{"compound": "TlSe-type thallium indium telluride", "space_group": "I4/mcm, tetragonal", "system": "(101) slab, 10.7 Å thick layer", "method": "GGA-PBE", "remark": "doubtful: it includes the strain energy of another functional's geometry", "surface energy [J/m2]": 0.3}